With r2SCAN, we obtain for an In atom (bonded to 5 O; 2.79 Å from the defect) at interstitial H (charge +1; as a hydroxyl; nearest metals Ga at 2.3 Å, In at 2.7 Å, In at 2.8 Å, Ga at 2.8 Å and In at 3.0 Å) in amorphous InGaZnO4 (a-InGaZnO4) (remark: not checked against measurements; a learned potential made the glass; without the cell's charged background, about 0.2 eV higher per unit of positive charge; with the core hole its sign may differ) an initial-state In 1s core-level binding energy shift relative to the In average in the defect-free film of 0.40 eV and an initial-state ΔBE(In 1s) vs. the same atom without the defect of 0.14 eV.